Relaxed structures from a DFT study of the etch step (*Si)(*SiH)SiBr2 + Br(g) → (*SiH)SiBr3 + *Si• (Br• breaking the Si-Si back bond; once the site has reacted with 1 HBr) on Si(110), with one H on each top Si atom

They can include metastable forms and reference structures, such as a clean host or a free molecule. Learned potentials proposed many of the starting structures, and made any amorphous part.

A slab (BrH23Si60), relaxed in r2SCAN+rVV10 with the first 24 atoms held:
84
Lattice="11.531 0 0 0 10.8715 0 0 0 22.5" pbc="T T F"
H 0 0.874 6
H 3.844 0.874 6
H 7.687 0.874 6
H 1.922 3.203 6
H 5.766 3.203 6
H 9.609 3.203 6
H 0 6.309 6
H 3.844 6.309 6
H 7.687 6.309 6
H 1.922 8.639 6
H 5.766 8.639 6
H 9.609 8.639 6
Si 0 0 7.214
Si 3.844 0 7.214
Si 7.687 0 7.214
Si 1.922 4.077 7.214
Si 5.766 4.077 7.214
Si 9.609 4.077 7.214
Si 0 5.436 7.214
Si 3.844 5.436 7.214
Si 7.687 5.436 7.214
Si 1.922 9.513 7.214
Si 5.766 9.513 7.214
Si 9.609 9.513 7.214
Si 0 1.362 9.126
Si 3.844 1.358 9.13
Si 7.687 1.358 9.13
Si 1.924 2.717 9.127
Si 5.765 2.717 9.132
Si 9.607 2.717 9.127
Si 0 6.794 9.128
Si 3.845 6.794 9.127
Si 7.686 6.794 9.128
Si 1.922 8.154 9.127
Si 5.765 8.155 9.13
Si 9.609 8.154 9.127
Si 0 0.007 11.045
Si 1.924 4.071 11.048
Si 9.607 4.071 11.048
Si 0 5.425 11.04
Si 3.845 5.432 11.044
Si 7.686 5.432 11.044
Si 1.92 9.519 11.041
Si 5.765 9.519 11.048
Si 9.611 9.519 11.041
Si 3.844 0.005 11.054
Si 7.687 0.005 11.054
Si 5.765 4.072 11.058
Si 3.841 6.809 12.947
Si 7.69 6.809 12.947
Si 1.91 8.149 12.948
Si 9.621 8.149 12.948
Si 0 1.358 12.972
Si 3.838 1.352 12.988
Si 7.692 1.352 12.988
Si 1.922 2.718 12.973
Si 5.765 2.707 12.988
Si 9.609 2.718 12.973
Si 0 6.78 12.955
Si 5.765 8.164 12.968
Si 5.766 4.154 14.847
Si 1.924 4.088 14.883
Si 9.607 4.088 14.883
Si 0 5.428 14.878
Si 3.826 5.459 14.864
Si 7.705 5.459 14.865
Si 1.912 9.494 14.865
Si 5.766 9.518 14.891
Si 9.619 9.495 14.864
Si 0 10.849 14.874
Si 3.826 10.838 14.889
Si 7.704 10.838 14.889
H 0 0.843 16.092
H 3.771 0.816 16.112
H 7.759 0.816 16.111
H 1.937 3.221 16.099
H 9.595 3.221 16.099
H 0 6.311 16.084
H 3.85 6.323 16.083
H 7.681 6.322 16.084
H 1.902 8.613 16.072
H 5.766 8.628 16.092
H 9.627 8.614 16.072
Br 5.766 3.007 16.796

A slab (BrH23Si60), relaxed in r2SCAN+rVV10 with the first 24 atoms held:
84
Lattice="11.531 0 0 0 10.8715 0 0 0 25" pbc="T T F"
H 0 0.874 6
H 3.844 0.874 6
H 7.687 0.874 6
H 1.922 3.203 6
H 5.766 3.203 6
H 9.609 3.203 6
H 0 6.309 6
H 3.844 6.309 6
H 7.687 6.309 6
H 1.922 8.639 6
H 5.766 8.639 6
H 9.609 8.639 6
Si 0 0 7.214
Si 3.844 0 7.214
Si 7.687 0 7.214
Si 1.922 4.077 7.214
Si 5.766 4.077 7.214
Si 9.609 4.077 7.214
Si 0 5.436 7.214
Si 3.844 5.436 7.214
Si 7.687 5.436 7.214
Si 1.922 9.513 7.214
Si 5.766 9.513 7.214
Si 9.609 9.513 7.214
Si 0 1.362 9.126
Si 3.844 1.359 9.13
Si 7.687 1.358 9.13
Si 1.924 2.717 9.127
Si 5.765 2.717 9.132
Si 9.607 2.717 9.127
Si 0 6.794 9.128
Si 3.845 6.795 9.127
Si 7.686 6.794 9.128
Si 1.922 8.154 9.127
Si 5.765 8.155 9.13
Si 9.608 8.154 9.127
Si 0 0.008 11.045
Si 1.924 4.071 11.048
Si 9.607 4.071 11.048
Si 0 5.425 11.04
Si 3.844 5.432 11.044
Si 7.686 5.432 11.044
Si 1.919 9.519 11.041
Si 5.765 9.519 11.048
Si 9.611 9.519 11.041
Si 3.844 0.005 11.054
Si 7.687 0.005 11.054
Si 5.765 4.072 11.058
Si 3.841 6.809 12.947
Si 7.69 6.809 12.947
Si 1.91 8.149 12.948
Si 9.62 8.149 12.948
Si 0 1.358 12.972
Si 3.838 1.352 12.988
Si 7.692 1.352 12.988
Si 1.922 2.718 12.973
Si 5.765 2.707 12.988
Si 9.608 2.718 12.973
Si 0 6.78 12.955
Si 5.765 8.165 12.968
Si 5.766 4.153 14.847
Si 1.924 4.088 14.882
Si 9.607 4.088 14.883
Si 0 5.428 14.878
Si 3.827 5.458 14.864
Si 7.704 5.459 14.865
Si 1.911 9.494 14.864
Si 5.765 9.518 14.892
Si 9.618 9.495 14.864
Si -0.001 10.848 14.874
Si 3.826 10.838 14.89
Si 7.704 10.838 14.889
H 0 0.842 16.093
H 3.77 0.817 16.112
H 7.759 0.817 16.111
H 1.937 3.222 16.1
H 9.594 3.221 16.099
H 0 6.312 16.083
H 3.851 6.322 16.082
H 7.68 6.322 16.083
H 1.902 8.613 16.072
H 5.766 8.627 16.092
H 9.627 8.614 16.072
Br 5.765 3.007 16.796

A slab (Br2H24Si60), relaxed in r2SCAN+rVV10 with the first 24 atoms held:
86
Lattice="11.531 0 0 0 10.8715 0 0 0 25" pbc="T T F"
H 0 0.874 6
H 3.844 0.874 6
H 7.687 0.874 6
H 1.922 3.203 6
H 5.766 3.203 6
H 9.609 3.203 6
H 0 6.309 6
H 3.844 6.309 6
H 7.687 6.309 6
H 1.922 8.639 6
H 5.766 8.639 6
H 9.609 8.639 6
Si 0 0 7.214
Si 3.844 0 7.214
Si 7.687 0 7.214
Si 1.922 4.077 7.214
Si 5.766 4.077 7.214
Si 9.609 4.077 7.214
Si 0 5.436 7.214
Si 3.844 5.436 7.214
Si 7.687 5.436 7.214
Si 1.922 9.513 7.214
Si 5.766 9.513 7.214
Si 9.609 9.513 7.214
Si 0.018 1.373 9.111
Si 3.854 1.366 9.135
Si 7.669 1.369 9.127
Si 1.936 2.722 9.121
Si 9.608 2.698 9.109
Si 3.85 6.777 9.146
Si 7.673 6.785 9.121
Si 11.528 6.797 9.115
Si 1.93 8.146 9.123
Si 5.759 8.156 9.127
Si 9.598 8.155 9.126
Si 5.764 2.741 9.185
Si 0.024 0.028 11.024
Si 9.604 4.043 11.02
Si 7.691 5.4 11.02
Si 11.522 5.398 10.997
Si 1.939 9.522 11.025
Si 5.752 9.525 11.038
Si 9.61 9.605 10.982
Si 3.842 0.025 11.066
Si 7.656 0.042 11.062
Si 1.927 4.05 11.056
Si 3.848 5.405 11.074
Si 5.757 4.042 11.202
Si 11.515 6.846 12.818
Si 7.792 6.895 12.798
Si 1.939 8.102 12.889
Si 5.801 8.11 12.905
Si 9.663 8.265 12.862
Si 7.663 1.349 13.041
Si 11.519 1.35 12.969
Si 1.902 2.712 12.999
Si 9.592 2.708 12.956
Si 3.876 6.748 12.991
Si 3.802 1.295 13.066
Si 5.71 2.669 13.221
H 6.518 5.02 14.543
Si 11.484 5.57 14.733
Si 7.879 5.659 14.737
Si 9.648 4.148 14.799
Si 1.783 4.163 14.844
Si 1.858 9.378 14.82
Si 5.802 9.395 14.838
Si 9.632 9.5 14.858
Si 3.817 10.614 14.856
Si 0.02 10.833 14.864
Si 7.685 10.792 14.906
Si 3.744 5.461 14.985
Si 5.334 3.765 15.409
H 7.793 6.545 15.925
H 11.469 6.423 15.959
H 1.804 8.49 16.02
H 5.812 8.496 16.032
H 9.663 8.556 16.015
H 0.076 0.813 16.09
H 7.655 0.763 16.139
H 9.741 3.349 16.05
H 1.449 3.37 16.052
H 3.8 0.358 16.195
H 3.667 6.378 16.16
Br 3.962 2.684 16.914
Br 6.971 3.787 17.004

A slab (Br3H24Si60, net moment 1 μB), relaxed in r2SCAN+rVV10 with the first 24 atoms held:
87
Lattice="11.531 0 0 0 10.8715 0 0 0 25" pbc="T T F"
H 0 0.874 6
H 3.844 0.874 6
H 7.687 0.874 6
H 1.922 3.203 6
H 5.766 3.203 6
H 9.609 3.203 6
H 0 6.309 6
H 3.844 6.309 6
H 7.687 6.309 6
H 1.922 8.639 6
H 5.766 8.639 6
H 9.609 8.639 6
Si 0 0 7.214
Si 3.844 0 7.214
Si 7.687 0 7.214
Si 1.922 4.077 7.214
Si 5.766 4.077 7.214
Si 9.609 4.077 7.214
Si 0 5.436 7.214
Si 3.844 5.436 7.214
Si 7.687 5.436 7.214
Si 1.922 9.513 7.214
Si 5.766 9.513 7.214
Si 9.609 9.513 7.214
Si 0.012 1.378 9.107
Si 3.856 1.364 9.135
Si 7.669 1.368 9.125
Si 1.937 2.722 9.128
Si 9.604 2.703 9.105
Si 0.004 6.797 9.112
Si 7.673 6.786 9.126
Si 1.932 8.148 9.124
Si 9.602 8.148 9.121
Si 5.757 8.151 9.124
Si 5.762 2.742 9.184
Si 3.85 6.774 9.155
Si 0.009 0.03 11.014
Si 7.66 0.017 11.042
Si 9.605 4.064 11.004
Si 0.003 5.404 10.996
Si 7.688 5.408 11.034
Si 1.924 9.538 11.016
Si 5.751 9.51 11.038
Si 9.608 9.577 10.986
Si 3.844 0.016 11.06
Si 1.935 4.054 11.065
Si 3.85 5.412 11.099
Si 5.762 4.047 11.197
Si 0 6.841 12.827
Si 11.515 1.379 12.937
Si 9.585 2.715 12.915
Si 7.768 6.859 12.857
Si 5.799 8.113 12.925
Si 1.922 8.153 12.897
Si 9.656 8.226 12.869
Si 7.686 1.333 13
Si 1.927 2.702 12.998
Si 3.854 6.79 13.004
Si 3.822 1.29 13.054
Si 5.735 2.646 13.178
Si 11.458 5.521 14.711
Si 11.528 0.02 14.832
Si 9.62 4.114 14.774
H 6.42 5.085 14.841
Si 7.867 5.641 14.823
Si 5.827 9.43 14.831
Si 1.842 9.467 14.822
Si 9.656 9.494 14.833
Si 1.741 4.076 14.891
Si 3.838 10.638 14.859
Si 7.721 10.79 14.863
Si 3.285 5.85 15.123
Si 5.466 3.636 15.444
H 2.259 6.868 15.464
H 9.816 3.302 16.002
H 11.423 6.351 15.953
H 7.925 6.506 16.031
H 5.895 8.578 16.047
H 9.698 8.584 16.016
H 7.723 0.724 16.112
H 0.012 0.867 16.062
H 1.329 3.282 16.073
H 1.719 8.689 16.086
H 3.837 0.389 16.194
Br 3.923 2.732 16.871
Br 7.128 3.312 16.951
Br 4.558 6.275 16.96

A slab (Br3H24Si60, net moment 1 μB), relaxed in r2SCAN+rVV10 with the first 24 atoms held:
87
Lattice="11.531 0 0 0 10.8715 0 0 0 25" pbc="T T F"
H 0 0.874 6
H 3.844 0.874 6
H 7.687 0.874 6
H 1.922 3.203 6
H 5.766 3.203 6
H 9.609 3.203 6
H 0 6.309 6
H 3.844 6.309 6
H 7.687 6.309 6
H 1.922 8.639 6
H 5.766 8.639 6
H 9.609 8.639 6
Si 0 0 7.214
Si 3.844 0 7.214
Si 7.687 0 7.214
Si 1.922 4.077 7.214
Si 5.766 4.077 7.214
Si 9.609 4.077 7.214
Si 0 5.436 7.214
Si 3.844 5.436 7.214
Si 7.687 5.436 7.214
Si 1.922 9.513 7.214
Si 5.766 9.513 7.214
Si 9.609 9.513 7.214
Si 0.008 1.361 9.125
Si 3.843 1.357 9.133
Si 7.684 1.357 9.133
Si 1.927 2.721 9.123
Si 5.764 2.718 9.128
Si 9.61 2.713 9.125
Si 0 6.794 9.127
Si 3.844 6.789 9.149
Si 7.684 6.8 9.119
Si 1.923 8.15 9.131
Si 5.76 8.153 9.129
Si 9.61 8.151 9.122
Si 1.922 4.084 11.036
Si 5.77 4.081 11.049
Si 9.604 4.081 11.035
Si 7.688 5.443 11.032
Si 11.528 5.436 11.046
Si 5.752 9.51 11.049
Si 9.619 9.521 11.028
Si 0.008 10.87 11.039
Si 7.681 10.859 11.046
Si 3.85 5.431 11.088
Si 1.921 9.49 11.063
Si 3.833 10.867 11.053
Si 11.515 1.373 12.944
Si 1.913 2.718 12.935
Si 5.758 2.665 12.901
Si 9.583 2.714 12.943
Si 7.718 6.838 12.915
Si 9.64 8.176 12.945
Si 7.679 1.346 12.97
Si 3.828 1.359 12.978
Si 0.001 6.774 12.98
Si 3.889 6.768 13.041
Si 1.936 8.123 12.996
Si 5.781 8.168 12.981
Si 11.518 0.022 14.855
Si 1.823 4.024 14.867
Si 9.521 4.053 14.858
Si 11.447 5.375 14.874
Si 7.774 5.594 14.876
Si 1.893 9.539 14.874
Si 5.758 9.538 14.888
Si 9.615 9.529 14.865
Si 3.821 10.861 14.884
Si 7.69 10.862 14.887
H 6.431 4.987 15.064
Si 3.466 5.681 15.125
H 2.716 6.76 15.838
H 1.82 3.097 16.033
H 8.035 6.541 15.993
H 3.79 0.846 16.103
H 7.716 0.867 16.096
H 11.522 0.89 16.071
H 9.505 3.194 16.08
H 11.475 6.231 16.098
H 1.844 8.736 16.13
H 5.752 8.651 16.089
H 9.645 8.657 16.077
Br 5.627 3.036 17.029
Si 4.564 4.987 17.094
Br 5.872 6.463 18.107
Br 2.826 4.727 18.471

A slab (Br3H24Si60, net moment 1 μB), relaxed in r2SCAN+rVV10 with the first 24 atoms held:
87
Lattice="11.531 0 0 0 10.8715 0 0 0 25" pbc="T T F"
H 0 0.874 6
H 3.844 0.874 6
H 7.687 0.874 6
H 1.922 3.203 6
H 5.766 3.203 6
H 9.609 3.203 6
H 0 6.309 6
H 3.844 6.309 6
H 7.687 6.309 6
H 1.922 8.639 6
H 5.766 8.639 6
H 9.609 8.639 6
Si 0 0 7.214
Si 3.844 0 7.214
Si 7.687 0 7.214
Si 1.922 4.077 7.214
Si 5.766 4.077 7.214
Si 9.609 4.077 7.214
Si 0 5.436 7.214
Si 3.844 5.436 7.214
Si 7.687 5.436 7.214
Si 1.922 9.513 7.214
Si 5.766 9.513 7.214
Si 9.609 9.513 7.214
Si 0.019 1.373 9.111
Si 3.855 1.365 9.137
Si 7.669 1.369 9.129
Si 1.936 2.721 9.122
Si 9.609 2.697 9.109
Si 3.85 6.777 9.146
Si 7.673 6.784 9.12
Si 11.529 6.8 9.114
Si 1.931 8.148 9.124
Si 5.758 8.153 9.121
Si 9.597 8.156 9.127
Si 5.764 2.741 9.188
Si 0.024 0.029 11.025
Si 9.607 4.046 11.017
Si 7.692 5.398 11.017
Si 11.523 5.404 10.998
Si 1.938 9.523 11.029
Si 5.752 9.525 11.03
Si 9.61 9.606 10.983
Si 3.842 0.025 11.073
Si 7.655 0.042 11.067
Si 1.924 4.053 11.054
Si 3.847 5.404 11.073
Si 5.757 4.041 11.206
Si 11.515 6.847 12.825
Si 7.803 6.887 12.797
Si 1.939 8.106 12.894
Si 5.803 8.085 12.886
Si 9.664 8.268 12.864
Si 7.664 1.36 13.04
Si 11.518 1.351 12.97
Si 1.896 2.718 12.998
Si 9.596 2.715 12.955
Si 3.868 6.741 12.994
Si 3.8 1.306 13.068
Si 5.709 2.677 13.235
H 6.505 5.045 14.55
Si 11.477 5.569 14.74
Si 7.873 5.664 14.745
Si 5.804 9.461 14.728
Si 9.639 4.15 14.802
Si 1.777 4.163 14.846
Si 1.856 9.377 14.832
Si 9.635 9.496 14.866
Si 3.809 10.621 14.865
Si 0.019 10.836 14.868
Si 7.698 10.802 14.911
Si 3.733 5.467 14.994
Si 5.327 3.778 15.428
H 7.804 6.568 15.92
H 9.732 3.342 16.048
H 1.445 3.363 16.049
H 11.464 6.426 15.964
H 1.804 8.491 16.031
H 9.659 8.555 16.024
H 0.073 0.818 16.093
H 7.624 0.758 16.15
H 3.849 0.351 16.209
H 3.637 6.397 16.155
H 5.805 8.505 16.507
Br 3.961 2.683 16.919
Br 6.964 3.814 17.013
Br 5.827 7.947 17.916

A slab (Br2H24Si60), relaxed in r2SCAN+rVV10 with the first 24 atoms held:
86
Lattice="11.531 0 0 0 10.8715 0 0 0 27.5" pbc="T T F"
H 0 0.874 6
H 3.844 0.874 6
H 7.687 0.874 6
H 1.922 3.203 6
H 5.766 3.203 6
H 9.609 3.203 6
H 0 6.309 6
H 3.844 6.309 6
H 7.687 6.309 6
H 1.922 8.639 6
H 5.766 8.639 6
H 9.609 8.639 6
Si 0 0 7.214
Si 3.844 0 7.214
Si 7.687 0 7.214
Si 1.922 4.077 7.214
Si 5.766 4.077 7.214
Si 9.609 4.077 7.214
Si 0 5.436 7.214
Si 3.844 5.436 7.214
Si 7.687 5.436 7.214
Si 1.922 9.513 7.214
Si 5.766 9.513 7.214
Si 9.609 9.513 7.214
Si 0.018 1.373 9.111
Si 3.854 1.366 9.135
Si 7.669 1.369 9.127
Si 1.936 2.722 9.121
Si 9.608 2.698 9.109
Si 3.85 6.777 9.146
Si 7.673 6.785 9.121
Si 11.528 6.797 9.115
Si 1.93 8.146 9.123
Si 5.759 8.156 9.127
Si 9.598 8.155 9.126
Si 5.764 2.741 9.185
Si 0.024 0.028 11.024
Si 9.604 4.043 11.02
Si 7.691 5.4 11.02
Si 11.522 5.398 10.997
Si 1.939 9.522 11.025
Si 5.752 9.525 11.038
Si 9.61 9.605 10.982
Si 3.842 0.025 11.066
Si 7.656 0.042 11.062
Si 1.927 4.05 11.056
Si 3.848 5.405 11.074
Si 5.757 4.042 11.202
Si 11.515 6.846 12.818
Si 7.792 6.895 12.798
Si 1.939 8.102 12.889
Si 5.801 8.11 12.905
Si 9.663 8.265 12.862
Si 7.663 1.349 13.041
Si 11.519 1.35 12.969
Si 1.902 2.712 12.999
Si 9.592 2.708 12.956
Si 3.876 6.748 12.991
Si 3.802 1.295 13.066
Si 5.71 2.669 13.221
H 6.518 5.02 14.543
Si 11.484 5.57 14.733
Si 7.879 5.659 14.737
Si 9.648 4.148 14.799
Si 1.783 4.163 14.844
Si 1.858 9.378 14.82
Si 5.802 9.395 14.838
Si 9.632 9.5 14.858
Si 3.817 10.614 14.856
Si 0.02 10.833 14.864
Si 7.685 10.792 14.906
Si 3.744 5.461 14.985
Si 5.334 3.765 15.41
H 7.793 6.545 15.925
H 11.469 6.423 15.959
H 1.804 8.49 16.02
H 5.812 8.496 16.032
H 9.663 8.556 16.015
H 0.076 0.813 16.09
H 7.655 0.763 16.139
H 9.741 3.349 16.05
H 1.449 3.37 16.052
H 3.799 0.358 16.195
H 3.667 6.378 16.161
Br 3.962 2.684 16.914
Br 6.971 3.788 17.004

A slab (Br3H24Si60, net moment 1 μB), relaxed in r2SCAN+rVV10 with the first 24 atoms held:
87
Lattice="11.531 0 0 0 10.8715 0 0 0 25" pbc="T T F"
H 0 0.874 6
H 3.844 0.874 6
H 7.687 0.874 6
H 1.922 3.203 6
H 5.766 3.203 6
H 9.609 3.203 6
H 0 6.309 6
H 3.844 6.309 6
H 7.687 6.309 6
H 1.922 8.639 6
H 5.766 8.639 6
H 9.609 8.639 6
Si 0 0 7.214
Si 3.844 0 7.214
Si 7.687 0 7.214
Si 1.922 4.077 7.214
Si 5.766 4.077 7.214
Si 9.609 4.077 7.214
Si 0 5.436 7.214
Si 3.844 5.436 7.214
Si 7.687 5.436 7.214
Si 1.922 9.513 7.214
Si 5.766 9.513 7.214
Si 9.609 9.513 7.214
Si 0.008 1.361 9.125
Si 3.843 1.357 9.133
Si 7.684 1.357 9.133
Si 1.927 2.721 9.123
Si 5.764 2.718 9.128
Si 9.61 2.713 9.125
Si 0 6.794 9.127
Si 3.844 6.789 9.149
Si 7.684 6.8 9.119
Si 1.923 8.15 9.131
Si 5.76 8.153 9.129
Si 9.61 8.151 9.122
Si 1.922 4.084 11.036
Si 5.77 4.081 11.049
Si 9.604 4.081 11.035
Si 7.688 5.443 11.031
Si 11.528 5.436 11.046
Si 5.751 9.509 11.049
Si 9.62 9.522 11.028
Si 0.008 10.87 11.039
Si 7.681 10.859 11.046
Si 3.85 5.431 11.089
Si 1.921 9.49 11.063
Si 3.833 10.867 11.053
Si 11.515 1.373 12.944
Si 1.913 2.718 12.935
Si 5.758 2.665 12.901
Si 9.583 2.713 12.943
Si 7.718 6.839 12.915
Si 9.64 8.176 12.945
Si 7.679 1.346 12.97
Si 3.828 1.359 12.978
Si 0.001 6.774 12.98
Si 3.889 6.768 13.042
Si 1.936 8.123 12.996
Si 5.781 8.168 12.982
Si 11.518 0.022 14.855
Si 1.823 4.024 14.866
Si 9.521 4.053 14.858
Si 11.447 5.375 14.874
Si 7.774 5.594 14.876
Si 1.893 9.538 14.874
Si 5.758 9.538 14.888
Si 9.615 9.529 14.865
Si 3.821 10.861 14.884
Si 7.69 10.862 14.887
H 6.431 4.988 15.062
Si 3.467 5.679 15.126
H 2.717 6.758 15.839
H 1.819 3.097 16.033
H 8.035 6.541 15.993
H 3.79 0.846 16.103
H 7.717 0.867 16.096
H 11.522 0.89 16.071
H 9.505 3.194 16.08
H 11.475 6.231 16.098
H 1.845 8.736 16.131
H 5.752 8.651 16.089
H 9.645 8.656 16.077
Br 5.631 3.035 17.028
Si 4.565 4.985 17.094
Br 5.871 6.463 18.107
Br 2.828 4.722 18.471

A slab (Br3H24Si60, net moment 1 μB), relaxed in r2SCAN+rVV10 with the first 24 atoms held:
87
Lattice="11.531 0 0 0 10.8715 0 0 0 25" pbc="T T F"
H 0 0.874 6
H 3.844 0.874 6
H 7.687 0.874 6
H 1.922 3.203 6
H 5.766 3.203 6
H 9.609 3.203 6
H 0 6.309 6
H 3.844 6.309 6
H 7.687 6.309 6
H 1.922 8.639 6
H 5.766 8.639 6
H 9.609 8.639 6
Si 0 0 7.214
Si 3.844 0 7.214
Si 7.687 0 7.214
Si 1.922 4.077 7.214
Si 5.766 4.077 7.214
Si 9.609 4.077 7.214
Si 0 5.436 7.214
Si 3.844 5.436 7.214
Si 7.687 5.436 7.214
Si 1.922 9.513 7.214
Si 5.766 9.513 7.214
Si 9.609 9.513 7.214
Si 0.008 1.361 9.125
Si 3.843 1.357 9.133
Si 7.684 1.357 9.132
Si 1.927 2.721 9.123
Si 5.764 2.718 9.127
Si 9.61 2.713 9.126
Si 0 6.794 9.127
Si 3.843 6.788 9.149
Si 7.684 6.799 9.119
Si 1.923 8.15 9.131
Si 5.76 8.153 9.128
Si 9.61 8.151 9.123
Si 1.922 4.085 11.036
Si 9.604 4.081 11.036
Si 7.688 5.443 11.032
Si 11.528 5.436 11.047
Si 5.752 9.509 11.048
Si 9.619 9.522 11.029
Si 0.008 10.87 11.039
Si 7.68 10.859 11.046
Si 5.77 4.08 11.051
Si 3.85 5.431 11.088
Si 1.921 9.49 11.064
Si 3.833 10.867 11.052
Si 11.515 1.373 12.944
Si 1.913 2.717 12.935
Si 5.757 2.67 12.907
Si 9.582 2.713 12.943
Si 7.718 6.838 12.916
Si 9.64 8.177 12.946
Si 7.677 1.347 12.969
Si 3.829 1.36 12.976
Si 0.001 6.774 12.981
Si 3.89 6.769 13.041
Si 1.937 8.124 12.996
Si 5.781 8.168 12.981
Si 11.518 0.022 14.855
Si 1.823 4.024 14.866
Si 9.52 4.053 14.858
Si 11.447 5.374 14.875
Si 7.77 5.59 14.875
Si 1.894 9.54 14.874
Si 5.758 9.539 14.888
Si 9.615 9.53 14.867
Si 3.822 10.862 14.883
Si 7.689 10.864 14.886
H 6.428 4.976 15.051
Si 3.464 5.682 15.126
H 2.709 6.761 15.834
H 1.821 3.097 16.033
H 8.019 6.534 15.997
H 3.792 0.847 16.102
H 7.714 0.869 16.096
H 11.522 0.891 16.071
H 9.504 3.194 16.08
H 11.476 6.23 16.099
H 1.846 8.738 16.132
H 5.751 8.652 16.088
H 9.644 8.656 16.078
Br 5.622 3.044 17.042
Si 4.556 4.994 17.1
Br 5.86 6.473 18.114
Br 2.815 4.736 18.471
